Relaxed structures from a DFT study of an O vacancy holding one H in amorphous In-Ga-Sn oxide (In:Ga:Sn = 1:1:1)

They can include metastable forms and reference structures, such as a clean host or a free molecule. Learned potentials proposed many of the starting structures, and made any amorphous part.

A periodic cell (Ga19In19O95Sn19), relaxed in r2SCAN:
152
Lattice="12.4358 0 0 0 12.4358 0 0 0 12.4358" pbc="T T T"
O 8.083 2.323 0.066
In 8.182 10.485 0.06
O 1.163 2.111 0.23
In 2.084 4.006 0.328
O 10.804 9.945 0.26
O 0.735 11.94 0.419
Ga 2.473 10.679 0.571
O 0.063 4.8 0.696
O 9.653 7.671 0.722
O 6.757 8.947 0.653
O 8.825 12.394 0.674
O 2.157 6.303 0.81
O 3.902 9.466 0.765
O 6.118 11.493 0.759
O 4.932 6.989 0.857
Sn 6.797 1.018 0.972
Ga 7.842 7.482 1.026
O 10.84 1.815 1.078
O 6.37 4.549 1.148
O 0.017 7.763 1.353
O 5.115 1.866 1.577
Sn 11.063 3.851 1.727
O 9.257 4.732 1.681
Sn 0.167 0.924 1.752
Sn 10.819 8.811 1.966
Ga 0.671 6.229 2.171
O 2.913 3.812 2.327
O 9.083 9.98 2.335
In 5.144 10.254 2.283
O 2.227 10.772 2.41
Sn 5.107 3.526 2.551
In 3.847 6.836 2.557
O 7.328 0.478 2.827
O 1.89 1.085 2.794
O 12.4 2.73 2.787
O 7.698 7.093 2.827
O 11.479 12.051 2.948
In 9.348 12.155 2.896
O 11.817 5.292 3.099
O 7.159 3.353 3.2
Sn 8.047 5.15 3.268
O 5.075 5.357 3.437
O 1.937 6.931 3.433
O 3.987 8.748 3.367
O 12.425 9.24 3.627
O 4.438 11.723 3.747
Sn 1.72 3.009 3.811
O 10.162 8.017 3.824
Sn 2.07 9.251 3.772
O 6.593 10.058 3.784
Ga 2.669 12.214 3.8
Sn 8.356 9.094 4.126
O 9.249 1.365 4.29
Sn 7.151 1.714 4.416
O 5.083 2.485 4.387
O 9.511 4.351 4.414
O 9.278 10.84 4.906
O 1.746 11.036 4.941
In 12.014 11.164 4.902
O 2.91 4.358 5.006
Ga 11.653 8.104 5.014
Ga 5.639 11.14 5.04
O 2.409 1.588 5.171
In 11.415 4.913 5.177
O 7.25 5.472 5.187
Ga 5.396 5.388 5.275
O 0.368 3.371 5.397
O 6.72 0.086 5.545
O 0.129 6.613 5.527
O 11.934 0.723 5.613
O 2.225 8.487 5.631
In 2.302 6.349 5.663
Ga 10.213 1.437 5.81
O 4.503 6.852 5.825
O 7.777 8.577 5.924
Sn 3.917 2.768 6.033
O 11.428 9.506 6.138
O 7.514 2.555 6.214
Sn 8.583 4.323 6.271
O 4.867 10.04 6.284
O 9.996 5.832 6.572
Sn 0.848 1.799 6.702
O 10.231 3.099 6.696
O 5.201 4.2 6.698
In 5.939 8.176 6.741
Ga 8.835 11.116 6.697
Ga 3.021 9.521 6.91
O 4.568 1.143 7.002
O 9.595 0.349 7.154
O 2.357 3.018 7.376
In 6.635 0.949 7.581
O 1.806 0.374 7.715
O 7.4 11.493 7.832
O 2.091 6.169 7.876
O 11.969 11.272 7.94
O 1.334 9.28 8.046
O 4.122 8.504 8.1
Ga 11.294 9.511 8.077
O 8.2 4.468 8.205
O 9.48 10.085 8.17
O 3.224 10.921 8.209
O 12.058 2.001 8.341
Ga 10.363 6.261 8.301
O 6.157 6.463 8.327
O 11.674 7.598 8.256
Ga 3.576 0.459 8.391
Sn 6.23 4.421 8.526
Ga 1.3 11.15 8.497
Ga 10.53 3.106 8.552
Ga 1.045 7.569 8.672
O 6.604 9.138 8.708
In 10.847 0.266 8.881
O 6.086 2.466 8.889
Ga 4.901 10.105 8.883
In 2.237 4.17 8.979
O 11.21 4.735 9.021
In 3.97 6.758 9.125
O 5.12 12.04 9.238
O 4.239 4.676 9.306
Ga 7.936 10.374 9.299
O 9.308 6.83 9.676
O 9.706 1.936 9.752
O 3.215 1.721 9.859
In 7.309 7.414 9.901
O 11.507 9.544 10.066
O 2.125 7.337 10.224
O 1.008 11.78 10.214
In 4.943 2.715 10.657
O 1.313 4.255 10.735
O 6.513 4.377 10.698
O 7.394 11.442 10.742
O 5.247 7.161 10.798
O 8.435 9.11 10.793
O 4.912 9.831 10.753
In 11.79 4.823 11.048
O 10.803 12.354 10.986
O 11.977 6.891 11.127
In 10.278 8.153 11.101
In 1.977 0.831 11.311
Sn 5.353 11.736 11.258
Sn 12.133 10.837 11.474
O 5.879 1.171 11.574
Sn 9.76 1.474 11.813
O 10.232 3.73 11.854
O 4.037 4.09 12.022
O 7.518 6.383 11.992
Sn 1.194 7.581 12.006
O 1.312 9.556 12.019
O 3.431 11.966 12.041
Sn 5.47 5.516 12.072
Ga 5.095 8.556 12.143
In 8.215 4.365 12.235

A periodic cell (Ga19HIn19O94Sn19, charge +1), relaxed in r2SCAN:
152
Lattice="12.4358 0 0 0 12.4358 0 0 0 12.4358" pbc="T T T"
O 8.077 2.316 0.076
In 8.185 10.483 0.064
O 1.178 2.136 0.242
In 2.08 4.045 0.336
O 10.756 9.967 0.318
O 0.751 11.998 0.291
Ga 2.493 10.651 0.554
O 8.874 12.39 0.639
O 0.029 4.792 0.697
O 9.653 7.66 0.738
O 6.752 8.949 0.663
O 6.128 11.5 0.742
O 2.132 6.31 0.802
O 3.906 9.456 0.76
O 4.92 6.988 0.858
Sn 6.777 1.037 0.964
Ga 7.836 7.479 1.035
O 10.856 1.849 1.066
O 6.369 4.55 1.157
O 0.016 7.79 1.348
O 5.094 1.87 1.576
Sn 0.172 0.95 1.736
O 9.263 4.724 1.669
Sn 11.067 3.863 1.787
Sn 10.803 8.794 2
Ga 0.675 6.254 2.173
O 2.896 3.826 2.34
O 9.07 9.974 2.338
In 5.17 10.248 2.267
O 2.168 10.775 2.37
Sn 5.09 3.527 2.558
In 3.866 6.855 2.578
O 7.332 0.474 2.802
O 1.894 1.092 2.777
O 12.393 2.724 2.82
O 7.698 7.09 2.834
O 11.495 12.058 2.894
In 9.357 12.167 2.86
O 11.843 5.308 3.12
O 7.148 3.351 3.204
Sn 8.044 5.143 3.26
O 5.069 5.357 3.446
O 1.94 6.961 3.428
O 3.981 8.776 3.362
O 12.403 9.244 3.636
O 4.427 11.709 3.724
Sn 1.712 3.017 3.833
Sn 2.06 9.261 3.762
O 6.585 10.048 3.789
Ga 2.664 12.216 3.777
O 10.153 8.017 3.86
Sn 8.358 9.111 4.13
O 9.254 1.371 4.257
Sn 7.147 1.703 4.402
O 5.065 2.477 4.385
O 9.521 4.357 4.402
O 9.316 10.845 4.881
O 1.735 11.045 4.912
In 12 11.172 4.854
O 2.894 4.363 5.025
Ga 5.621 11.137 5.032
Ga 11.648 8.128 5.054
O 2.387 1.583 5.185
In 11.42 4.926 5.199
O 7.258 5.483 5.189
Ga 5.402 5.392 5.282
O 0.354 3.367 5.423
O 6.718 0.074 5.528
O 0.128 6.633 5.548
O 11.925 0.698 5.641
O 2.218 8.502 5.63
In 2.303 6.365 5.657
Ga 10.205 1.434 5.786
O 4.516 6.869 5.817
Sn 3.909 2.764 6.038
O 7.795 8.703 5.969
O 7.508 2.547 6.198
O 11.454 9.549 6.17
Sn 8.581 4.314 6.26
O 4.862 10.047 6.295
O 9.99 5.833 6.575
Sn 0.831 1.791 6.729
O 10.216 3.085 6.692
O 5.196 4.199 6.695
In 5.955 8.181 6.742
Ga 8.802 11.07 6.666
Ga 3.032 9.515 6.91
O 4.56 1.128 6.99
O 9.553 0.325 7.098
O 2.355 2.995 7.402
In 6.638 0.939 7.566
O 1.78 0.382 7.805
O 7.387 11.47 7.82
O 2.09 6.179 7.871
O 4.128 8.504 8.105
O 1.336 9.281 8.065
Ga 11.304 9.516 8.098
O 11.998 11.268 8.127
O 8.203 4.445 8.199
O 9.508 10.133 8.196
O 3.226 10.918 8.222
O 12.01 1.975 8.349
Ga 10.363 6.25 8.305
O 6.16 6.455 8.322
O 11.664 7.61 8.28
Ga 3.587 0.457 8.392
Sn 6.23 4.412 8.519
Ga 1.337 11.133 8.549
Ga 10.491 3.1 8.557
Ga 1.044 7.565 8.674
O 6.618 9.124 8.711
In 10.734 0.261 8.834
O 6.061 2.458 8.874
Ga 4.922 10.098 8.875
In 2.214 4.207 8.963
O 11.208 4.721 9.013
In 3.98 6.755 9.124
O 5.136 12.032 9.222
O 4.229 4.669 9.302
Ga 7.941 10.368 9.297
O 9.633 1.899 9.731
O 9.299 6.813 9.675
O 3.21 1.685 9.878
In 7.304 7.403 9.904
O 11.518 9.526 10.124
O 2.121 7.338 10.225
H 1.212 11.665 10.196
In 4.934 2.73 10.648
O 1.31 4.249 10.734
O 6.507 4.377 10.694
O 4.935 9.829 10.748
O 7.42 11.449 10.734
O 5.249 7.155 10.799
O 8.441 9.104 10.8
In 11.78 4.794 11.05
O 10.962 12.431 10.954
O 11.965 6.87 11.129
In 10.255 8.103 11.115
Sn 5.381 11.736 11.235
In 2.013 0.858 11.354
Sn 12.058 10.807 11.54
O 5.855 1.178 11.57
Sn 9.77 1.498 11.803
O 10.19 3.699 11.77
O 4.032 4.093 12.025
O 7.517 6.383 11.998
Sn 1.175 7.585 11.992
O 1.294 9.582 11.98
O 3.421 11.925 11.983
Sn 5.469 5.513 12.081
Ga 5.102 8.55 12.136
In 8.211 4.357 12.224

A periodic cell (Ga19HIn19O94Sn19, charge +1), relaxed in HSE06:
152
Lattice="12.4358 0 0 0 12.4358 0 0 0 12.4358" pbc="T T T"
O 8.066 2.284 0.061
In 8.166 10.488 0.06
O 1.217 2.11 0.25
In 2.069 4.037 0.327
O 0.744 11.989 0.295
O 10.749 9.983 0.354
Ga 2.507 10.607 0.531
O 8.89 12.377 0.64
O 0.011 4.753 0.678
O 9.635 7.682 0.727
O 6.755 8.928 0.677
O 6.148 11.492 0.737
O 2.074 6.3 0.769
O 4.877 6.957 0.841
O 3.938 9.451 0.763
Sn 6.771 1.028 0.971
O 10.882 1.86 1.05
Ga 7.831 7.444 1.03
O 6.328 4.504 1.132
O 12.415 7.786 1.35
O 5.107 1.844 1.623
Sn 0.184 0.953 1.728
O 9.276 4.668 1.684
Sn 11.086 3.853 1.799
Sn 10.777 8.789 2.001
Ga 0.683 6.273 2.168
O 2.89 3.799 2.341
In 5.213 10.22 2.254
O 2.169 10.727 2.343
O 9.079 9.982 2.381
Sn 5.087 3.513 2.568
In 3.917 6.861 2.611
O 7.362 0.492 2.796
O 1.874 1.07 2.805
O 12.408 2.715 2.815
O 7.71 7.01 2.807
O 11.501 12.084 2.909
In 9.366 12.164 2.858
O 11.876 5.296 3.109
O 7.153 3.341 3.196
Sn 8.075 5.107 3.277
O 5.061 5.336 3.45
O 1.967 6.989 3.395
O 3.998 8.779 3.355
O 12.431 9.258 3.634
O 4.452 11.69 3.665
Ga 2.686 12.138 3.66
Sn 1.706 3.026 3.841
Sn 2.075 9.226 3.752
O 6.596 10.042 3.794
O 10.164 8.051 3.867
Sn 8.368 9.134 4.172
O 9.257 1.339 4.285
Sn 7.154 1.705 4.4
O 5.072 2.517 4.407
O 9.546 4.35 4.421
In 12.085 11.203 4.834
O 9.246 10.844 4.933
O 1.787 11.032 4.873
O 2.866 4.388 5.028
Ga 11.666 8.176 5.05
Ga 5.615 11.137 5.008
O 2.376 1.648 5.204
In 11.432 4.958 5.191
O 7.268 5.424 5.179
Ga 5.419 5.38 5.279
O 0.336 3.384 5.418
O 6.66 0.104 5.518
O 0.133 6.665 5.519
O 2.24 8.498 5.621
O 11.958 0.705 5.653
In 2.31 6.372 5.662
Ga 10.236 1.439 5.792
O 4.522 6.857 5.794
O 7.765 8.514 5.911
Sn 3.892 2.793 6.044
O 7.517 2.539 6.191
O 11.48 9.607 6.159
Sn 8.59 4.303 6.272
O 4.862 10.039 6.266
O 10.008 5.806 6.586
Sn 0.852 1.821 6.727
O 10.2 3.075 6.716
O 5.185 4.208 6.702
In 5.933 8.178 6.727
Ga 8.846 11.14 6.71
Ga 3.046 9.524 6.894
O 4.539 1.168 7.01
O 9.64 0.339 7.131
O 2.349 3.029 7.424
In 6.607 0.974 7.546
O 1.775 0.39 7.799
O 7.419 11.543 7.833
O 2.078 6.202 7.863
O 1.356 9.296 8.047
O 4.127 8.511 8.102
Ga 11.282 9.533 8.1
O 8.157 4.468 8.183
O 9.484 10.109 8.187
O 3.234 10.928 8.199
O 12 11.26 8.192
O 12.039 2.013 8.343
Ga 10.359 6.27 8.304
O 6.137 6.471 8.335
O 11.659 7.638 8.271
Ga 3.58 0.466 8.398
Sn 6.202 4.432 8.525
Ga 1.35 11.137 8.543
Ga 10.508 3.113 8.562
Ga 1.041 7.591 8.652
O 6.609 9.153 8.692
In 10.807 0.309 8.864
O 6.049 2.478 8.874
Ga 4.91 10.101 8.887
In 2.199 4.256 8.966
O 11.179 4.741 9.034
In 3.972 6.783 9.142
O 5.121 12.021 9.235
O 4.205 4.71 9.292
Ga 7.924 10.389 9.291
O 9.279 6.86 9.645
O 9.679 1.904 9.746
O 3.22 1.656 9.899
In 7.291 7.421 9.883
O 2.085 7.343 10.219
O 11.499 9.528 10.158
H 1.243 11.674 10.205
In 4.931 2.718 10.644
O 1.28 4.245 10.723
O 6.478 4.367 10.692
O 7.406 11.448 10.739
O 5.258 7.151 10.805
O 8.415 9.11 10.805
O 4.944 9.824 10.756
O 10.975 0.002 10.975
In 11.755 4.782 11.06
O 11.918 6.857 11.143
In 10.226 8.108 11.109
Sn 5.38 11.73 11.237
In 2.029 0.828 11.364
O 5.815 1.17 11.599
Sn 12.038 10.802 11.569
Sn 9.777 1.502 11.812
O 10.153 3.693 11.752
O 4.006 4.09 11.993
O 7.508 6.348 12
Sn 1.126 7.572 11.977
O 1.276 9.562 11.987
O 3.425 11.896 11.989
Sn 5.453 5.492 12.072
Ga 5.112 8.532 12.14
In 8.187 4.327 12.247

A periodic cell (Ga19In19O95Sn19), relaxed in HSE06:
152
Lattice="12.4358 0 0 0 12.4358 0 0 0 12.4358" pbc="T T T"
O 8.081 2.294 0.05
In 8.158 10.487 0.056
O 1.201 2.087 0.238
In 2.08 3.994 0.319
O 10.816 9.947 0.273
O 0.73 11.929 0.427
Ga 2.485 10.64 0.553
O 0.061 4.772 0.683
O 9.637 7.691 0.713
O 6.76 8.925 0.666
O 8.836 12.38 0.67
O 2.116 6.3 0.789
O 4.897 6.958 0.836
O 3.929 9.46 0.763
O 6.136 11.484 0.755
Sn 6.798 1.009 0.974
Ga 7.839 7.448 1.024
O 10.866 1.817 1.061
O 6.333 4.509 1.128
O 12.421 7.756 1.355
O 5.139 1.848 1.618
Sn 0.179 0.923 1.745
Sn 11.08 3.839 1.72
O 9.267 4.677 1.703
Sn 10.799 8.809 1.959
Ga 0.672 6.239 2.165
O 2.907 3.783 2.33
In 5.179 10.219 2.268
O 9.097 9.992 2.363
O 2.222 10.724 2.386
Sn 5.104 3.514 2.563
In 3.871 6.831 2.566
O 7.363 0.502 2.819
O 1.869 1.063 2.826
O 12.415 2.723 2.772
O 7.714 7.024 2.806
In 9.359 12.158 2.898
O 11.484 12.076 2.962
O 11.837 5.275 3.086
O 7.159 3.354 3.205
Sn 8.079 5.122 3.29
O 3.993 8.739 3.349
O 5.054 5.34 3.441
O 1.952 6.952 3.406
O 0.013 9.249 3.623
O 4.456 11.696 3.691
Ga 2.686 12.141 3.702
Sn 1.709 3.012 3.82
O 10.169 8.054 3.827
Sn 2.08 9.215 3.761
O 6.604 10.05 3.779
Sn 8.371 9.124 4.155
O 9.25 1.341 4.318
Sn 7.156 1.718 4.414
O 5.083 2.518 4.407
O 9.529 4.345 4.44
O 9.221 10.847 4.941
O 1.786 11.022 4.906
In 12.082 11.19 4.881
O 2.873 4.379 5.013
Ga 11.666 8.148 5.011
Ga 5.635 11.138 5.012
O 2.395 1.646 5.193
In 11.425 4.94 5.167
O 7.261 5.43 5.184
Ga 5.412 5.387 5.272
O 0.343 3.377 5.393
O 6.664 0.112 5.531
O 0.13 6.641 5.497
O 11.957 0.722 5.636
O 2.243 8.485 5.622
In 2.307 6.359 5.662
Ga 10.237 1.438 5.821
O 4.514 6.849 5.814
O 7.751 8.472 5.875
Sn 3.898 2.797 6.039
O 11.448 9.559 6.126
O 7.517 2.55 6.207
Sn 8.589 4.314 6.285
O 4.865 10.031 6.25
O 10.014 5.805 6.586
Sn 0.864 1.821 6.707
O 10.21 3.085 6.725
O 5.188 4.212 6.7
In 5.928 8.182 6.73
Ga 8.86 11.162 6.729
Ga 3.033 9.531 6.895
O 4.547 1.183 7.02
O 9.652 0.355 7.179
O 2.349 3.047 7.403
In 6.607 0.982 7.558
O 1.798 0.387 7.729
O 7.421 11.557 7.843
O 2.079 6.196 7.864
O 1.355 9.295 8.032
O 11.97 11.27 7.997
O 4.123 8.516 8.099
Ga 11.273 9.529 8.081
O 8.152 4.492 8.191
O 11.672 7.624 8.244
O 9.458 10.075 8.166
O 3.232 10.932 8.185
O 12.074 2.022 8.336
Ga 10.366 6.278 8.303
O 6.143 6.481 8.338
Ga 3.571 0.468 8.398
Sn 6.199 4.442 8.528
Ga 1.31 11.154 8.506
Ga 10.548 3.114 8.561
Ga 1.045 7.596 8.654
O 6.596 9.163 8.693
In 10.892 0.299 8.902
O 6.07 2.487 8.882
Ga 4.889 10.11 8.896
In 2.218 4.238 8.972
O 11.184 4.75 9.044
In 3.969 6.791 9.141
O 4.216 4.721 9.292
Ga 7.917 10.394 9.294
O 5.106 12.028 9.253
O 9.298 6.876 9.65
O 9.748 1.945 9.776
O 3.233 1.684 9.887
In 7.305 7.429 9.883
O 11.495 9.543 10.084
O 2.094 7.336 10.219
O 1.03 11.756 10.237
In 4.944 2.701 10.652
O 1.289 4.246 10.722
O 6.487 4.366 10.693
O 7.38 11.44 10.747
O 5.263 7.156 10.802
O 8.414 9.116 10.798
O 4.922 9.826 10.761
O 10.826 12.365 10.995
In 11.775 4.816 11.058
O 11.941 6.883 11.144
In 10.258 8.164 11.099
In 1.996 0.805 11.324
Sn 5.351 11.731 11.262
Sn 12.133 10.833 11.483
O 5.849 1.163 11.6
Sn 9.771 1.469 11.821
O 10.216 3.734 11.864
O 4.016 4.087 11.988
O 7.515 6.347 11.998
Sn 1.157 7.568 11.997
O 1.304 9.533 12.025
O 3.437 11.938 12.05
Sn 5.461 5.494 12.062
Ga 5.107 8.539 12.143
In 8.199 4.337 12.266

A periodic cell (Ga19HIn19O94Sn19, net moment 1 μB), relaxed in r2SCAN:
152
Lattice="12.4358 0 0 0 12.4358 0 0 0 12.4358" pbc="T T T"
O 7.997 2.305 0.075
In 8.304 10.466 0.084
O 0.648 11.937 0.237
O 0.074 4.412 0.328
O 10.762 10.023 0.269
O 1.429 2.002 0.53
Ga 2.458 10.515 0.51
O 6.892 8.919 0.581
O 2.02 6.155 0.699
O 9.764 7.638 0.698
O 8.795 12.417 0.722
O 10.938 1.815 0.766
In 2.132 3.932 0.756
O 3.962 9.469 0.798
O 6.083 11.517 0.787
Ga 7.952 7.449 1.011
Sn 6.733 1.068 1.066
O 4.938 7.024 1.12
O 6.683 4.682 1.231
O 0.08 7.825 1.265
O 4.97 1.877 1.592
Sn 11.087 3.844 1.577
O 9.286 4.641 1.582
Sn 0.058 0.848 1.73
Sn 10.872 8.857 1.939
Ga 0.848 6.413 2.209
O 9.017 9.908 2.213
In 4.998 10.519 2.319
O 2.238 10.79 2.31
O 12.115 2.655 2.8
O 2.709 3.587 2.777
O 11.861 5.409 2.751
O 7.695 7.042 2.802
O 7.187 0.336 2.909
Sn 4.776 3.257 2.919
O 11.384 12.03 2.949
In 9.252 12.053 2.922
O 1.577 0.912 3.035
O 7.041 3.072 3.13
Sn 7.791 4.946 3.073
In 4.365 7.083 3.148
O 5.172 5.152 3.408
O 2.158 6.964 3.389
O 3.994 9.055 3.494
O 12.427 9.33 3.48
O 6.503 10.002 3.739
O 10.155 8.08 3.762
Sn 2.037 9.397 3.776
O 4.463 11.875 3.907
Sn 8.253 8.973 3.984
Ga 2.741 0.017 4.138
O 9.237 1.34 4.241
Sn 1.167 2.634 4.188
O 9.43 4.33 4.262
Sn 7.181 1.581 4.516
O 5.152 2.368 4.682
O 9.115 10.728 4.72
In 11.22 5.263 4.814
Ga 11.577 8.467 4.937
O 1.748 11.114 4.999
In 12.08 11.638 5.037
O 0.643 4.302 5.138
O 7.148 5.23 5.101
Ga 5.694 11.073 5.076
O 12.238 1.346 5.218
O 2.617 1.634 5.175
O 12.359 6.9 5.304
O 3.399 4.599 5.434
Ga 5.258 5.233 5.382
In 1.921 6.16 5.417
O 4.88 7.021 5.359
Ga 10.454 1.635 5.581
O 2.247 8.457 5.572
O 7.848 8.51 5.845
O 6.886 12.314 5.752
O 11.525 9.84 6.101
Sn 8.553 4.267 6.171
O 7.548 2.436 6.291
Sn 3.881 2.77 6.268
O 9.86 5.85 6.449
O 4.921 10.037 6.373
O 10.319 0.007 6.513
Ga 8.919 11.158 6.495
O 10.146 3.06 6.694
In 6.05 8.141 6.686
O 5.356 4.141 6.928
Ga 3.069 9.422 6.882
O 4.612 1.107 7.114
O 2.258 3.005 7.571
O 1.939 6.358 7.562
In 6.682 1.011 7.749
O 1.822 0.313 8.011
O 1.381 9.285 8.007
Ga 11.265 9.55 8.023
O 9.455 9.993 7.983
O 11.614 7.641 8.09
O 4.217 8.411 8.06
O 8.175 12.024 8.106
O 8.289 4.311 8.218
Ga 10.313 6.265 8.162
O 3.29 10.823 8.284
O 11.963 11.262 8.341
Ga 3.702 0.281 8.456
O 6.246 6.494 8.45
Ga 0.967 7.598 8.546
O 11.623 1.949 8.612
Ga 10.038 3.171 8.61
O 6.726 9.278 8.618
Ga 1.334 11.04 8.65
In 10.406 0.195 8.687
Sn 6.307 4.442 8.684
In 2.266 4.705 8.685
Sn 1.121 1.956 8.898
O 11.066 4.707 8.871
Ga 4.993 10.047 8.855
O 6.056 2.502 9.059
O 5.33 11.964 9.179
In 4.114 6.88 9.344
Ga 8.077 10.446 9.296
O 4.199 4.804 9.395
O 9.238 1.783 9.637
O 9.282 6.832 9.559
O 3.28 1.565 9.902
In 7.353 7.517 9.974
O 1.154 3.699 10.08
O 2.042 7.11 10.084
O 11.545 9.351 10.076
H 1.192 11.329 10.286
O 8.569 9.161 10.726
O 5.016 9.762 10.74
In 4.862 2.769 10.778
O 6.411 4.412 10.837
In 11.805 4.581 10.818
O 7.456 11.438 10.794
O 10.698 12.27 10.82
O 11.961 6.682 11.023
O 5.269 7.151 11.016
In 10.282 7.967 11.061
Sn 5.424 11.684 11.262
Sn 12.021 10.782 11.377
In 2.026 0.795 11.482
O 10.072 3.611 11.462
O 5.747 1.153 11.654
Sn 9.619 1.409 11.702
O 7.621 6.437 11.917
Sn 1.117 7.471 11.909
O 1.317 9.463 11.875
O 3.399 11.78 11.906
In 8.239 4.359 12.145
O 4.007 4.125 12.224
Sn 5.478 5.541 12.346
Ga 5.191 8.56 12.292

A periodic cell (Ga19HIn19O94Sn19, net moment 1 μB), relaxed in HSE06:
152
Lattice="12.4358 0 0 0 12.4358 0 0 0 12.4358" pbc="T T T"
O 8.04 2.262 0.095
In 8.31 10.415 0.09
O 0.626 11.946 0.202
O 0.203 4.423 0.298
O 10.765 10.025 0.297
O 1.468 1.983 0.509
Ga 2.482 10.516 0.498
O 10.966 1.775 0.645
O 6.906 8.901 0.595
O 2.056 6.203 0.7
O 9.752 7.651 0.682
O 8.787 12.352 0.74
In 2.181 3.91 0.76
O 3.983 9.475 0.786
O 6.062 11.521 0.799
Ga 7.952 7.418 1.026
Sn 6.713 1.057 1.073
O 4.952 7.009 1.132
O 6.644 4.665 1.261
O 0.068 7.822 1.255
Sn 11.067 3.88 1.39
O 4.99 1.91 1.587
Sn 0.046 0.866 1.681
O 9.242 4.617 1.687
Sn 10.868 8.838 1.934
Ga 0.842 6.399 2.183
O 9.017 9.902 2.235
In 4.99 10.498 2.327
O 2.258 10.8 2.29
O 12.101 2.691 2.668
O 11.819 5.415 2.664
O 2.735 3.573 2.765
O 7.718 7.028 2.818
O 7.201 0.364 2.902
Sn 4.798 3.266 2.929
O 11.364 12.06 2.928
O 1.538 0.919 3.004
In 9.239 12.034 2.953
Sn 7.793 4.943 3.123
In 4.314 7.052 3.146
O 7.018 3.088 3.172
O 5.14 5.149 3.445
O 2.142 6.897 3.398
O 3.958 9.024 3.456
O 0.009 9.329 3.462
O 6.492 10.003 3.744
O 10.163 8.111 3.758
Sn 2.034 9.442 3.776
O 4.437 11.856 3.896
Sn 8.246 8.972 3.989
Ga 2.729 0.049 4.099
Sn 1.122 2.643 4.112
O 9.212 1.309 4.275
O 9.407 4.313 4.323
Sn 7.173 1.587 4.524
O 5.13 2.346 4.674
In 11.19 5.277 4.725
O 9.067 10.732 4.75
Ga 11.594 8.488 4.926
O 1.722 11.157 4.953
In 12.082 11.67 4.993
O 2.584 1.667 5.118
O 0.604 4.303 5.057
O 7.135 5.221 5.128
Ga 5.677 11.079 5.072
O 12.202 1.375 5.151
O 12.326 6.894 5.269
Ga 5.239 5.241 5.411
In 1.873 6.145 5.403
O 4.873 7.025 5.37
O 3.372 4.611 5.485
Ga 10.438 1.644 5.589
O 2.231 8.491 5.555
O 6.838 12.341 5.75
O 7.838 8.438 5.814
O 11.524 9.869 6.079
Sn 3.859 2.756 6.238
Sn 8.545 4.273 6.203
O 7.526 2.446 6.288
O 4.917 10.018 6.354
O 10.356 0.016 6.528
O 9.879 5.82 6.463
Ga 8.962 11.183 6.519
O 10.101 3.026 6.733
In 6.047 8.147 6.673
O 5.334 4.125 6.938
Ga 3.08 9.401 6.889
O 4.592 1.119 7.123
O 1.882 6.349 7.545
O 2.261 2.965 7.553
In 6.662 1.026 7.721
O 1.829 0.306 8.046
O 1.395 9.283 8.007
Ga 11.266 9.558 8.013
O 9.456 10.016 7.987
O 11.615 7.656 8.087
O 4.23 8.404 8.069
O 8.203 12.078 8.121
O 8.266 4.301 8.231
Ga 10.317 6.272 8.159
O 3.306 10.818 8.277
O 11.968 11.249 8.369
Ga 3.707 0.283 8.472
O 6.255 6.49 8.477
O 11.639 1.936 8.581
Ga 10.067 3.17 8.618
In 2.32 4.688 8.593
Ga 0.967 7.604 8.558
O 6.731 9.296 8.611
In 10.434 0.206 8.704
Sn 6.291 4.441 8.689
Ga 1.344 11.03 8.661
Sn 1.127 1.958 8.904
O 11.029 4.715 8.922
Ga 4.996 10.046 8.866
O 6.069 2.501 9.065
O 5.33 11.96 9.196
Ga 8.077 10.454 9.303
O 4.203 4.836 9.378
In 4.116 6.899 9.376
O 9.288 6.858 9.547
O 9.354 1.855 9.79
O 3.304 1.57 9.917
O 1.155 3.737 9.98
In 7.361 7.503 9.979
O 2.061 7.157 10.084
O 11.544 9.337 10.092
H 1.217 11.296 10.301
O 8.562 9.147 10.725
O 5.046 9.758 10.749
In 4.889 2.752 10.788
In 11.876 4.638 10.812
O 7.475 11.433 10.815
O 10.641 12.163 10.805
O 6.413 4.393 10.853
O 11.999 6.72 11.014
O 5.277 7.146 11.032
In 10.285 7.953 11.054
Sn 5.436 11.674 11.27
Sn 12.021 10.747 11.39
In 2.03 0.78 11.461
O 5.769 1.139 11.661
Sn 9.583 1.231 11.752
O 10.197 3.91 11.781
O 7.603 6.412 11.939
Sn 1.144 7.484 11.916
O 1.32 9.467 11.895
O 3.406 11.775 11.885
O 4.016 4.128 12.195
In 8.222 4.337 12.23
Ga 5.21 8.544 12.309
Sn 5.486 5.533 12.35
